Computed values

We ran rVV10 on a nanosheet of monoclinic InSbTe2 (No. 11) (1L) and found that its average nearest-neighbour interatomic distance is 3.022 angstrom, its vertical distance between the top and bottom atoms is 9.485 angstrom, its lattice parameter a is 4.564 angstrom and its b lattice parameter is 4.565 angstrom.

When the tetragonal TaNb2Mo5(100) surface (No. 139) (thickness t = 4.5 Å) is calculated with r2SCAN+SOC, the calculated band gap is 0.00 eV.

When a Si substitutional on P (Si_P) in orthorhombic FrGaP (No. 71) (Si doping level: 10%) is calculated with HSE12, the density of states within about 0.4 eV of the Fermi energy is 0.120 states/eV per atom.

We ran r2SCAN on the tetragonal LaCu2GaSn(100) surface (No. 129) (thickness t = 8.7 Å) (remark: doubtful: the cells may differ in a second way, such as a distortion that only some of them made, so their differences needn't come from the stated change) and found that its work function φ is 4.02 eV.

When La6Sc3Pd2Ir10Sb9 (C2) (middle pair) is calculated with optPBE-vdW, the density of states within about 0.4 eV of the Fermi energy is 0.689 states/eV per atom.

We ran TM on orthorhombic TiAl3Co2Cu4 (No. 38) and found that its density of states within about 0.4 eV of the Fermi energy is 0.338 states/eV per atom, its spin polarization near E_F is 17.53 % and its largest atomic spin magnetic moment is 0.723 μB.

We ran HISS on the tetragonal Ni7Ge2Si(100) surface (No. 139) (thickness t = 7.2 Å) and found that its calculated band gap is 0.00 eV.

We ran PBEsol on hexagonal Y3PtPd2In3 (No. 189) and found that its K_0 is 97 GPa.

When the (010) surface of Na2PtS2 (Immm) (6.6 Å film) is calculated with mTASK, the electron affinity (EA) is 2.32 eV.

We ran r2SCAN on neutral interstitial Sr (Sr_i) in trigonal SrMgIrO6 (No. 149) (27-atom supercell) and found that its largest displacement magnitude among host-lattice atoms is 0.326 angstrom.

We ran MVS on monoclinic Mg2Ga2AlVS6Se2 (No. 8) and found that its threshold energy for strong absorption (10 per micrometer) is 3.169 eV, its reflectance R at λ = 589 nm is 16.35 %, its real refractive index (589 nm) is 2.358, its extinction coefficient at 589 nm is 0.005, its real refractive index (193 nm) is 2.434 and its extinction coefficient at 193 nm is 1.250.

When a neutral missing Ti atom (v_Ti) (site 2 of 3) in monoclinic Ti5TaN6 (No. 12) (pure-element reservoirs, 36-atom supercell) is calculated with r2SCAN+SOC (remark: doubtful: it includes the strain energy of another functional's geometry), the ΔE_f is 2.50 eV.